[DFT (PBEsol)] hexagonal intermetallic PtCu6In (space group P-6m2, hexagonal): D(E) averaged from about 0.2 eV below to about 0.2 eV above EF = 0.341 states/eV per atom
[N12] chalcopyrite ZnSiAs2 (space group I-42d), +1.2% uniaxial strain along [001]: mh* (harmonic average over directions) = 0.171 m₀
[HSE06 hybrid DFT] monoclinic Zr4HfCrN6 (zirconium hafnium chromium nitride) (space group C2/m, monoclinic): calculated band gap Eg = 0.0 eV
[GFN1-xTB (tight binding)] Sn8Ge7Si (space group P3m1), +1.5% biaxial strain in the (11-20) plane: average volume per atom = 29 Å³ per atom
[rVV10] 1T-TaTe2 (space group P-3m1): D(E) averaged from about 0.2 eV below to about 0.2 eV above EF = 0.641 states/eV per atom, avg. Fermi velocity vF = 4.809 10⁵ m/s
[HSE06 hybrid DFT] FeGa4 (space group P4/mmm): calculated band gap Eg = 0.0 eV
[RPA@r2SCAN] orthorhombic VC (vanadium carbide) (space group Cmcm, orthorhombic) (remark: doubtful: it includes the strain energy of another functional's geometry): formation energy from the elements = 0.0 eV atom⁻¹ [experiment: VC (cubic face-centered, Fm-3m): formation enthalpy -24.1 kcal/mol]
[DFT (PBEsol)] MoFe2B4 (space group Immm), +2% biaxial strain in the (001) plane, other dimensions held: D(E) averaged from about 0.2 eV below to about 0.2 eV above EF = 0.555 states/eV per atom, spin polarisation near the Fermi level = -62.83 %, largest atomic spin magnetic moment = 0.737 Bohr magnetons, strain-induced change in total energy = 14.59 meV/atom, mean in-plane stress σ∥ (positive = tensile) = 13.89 GPa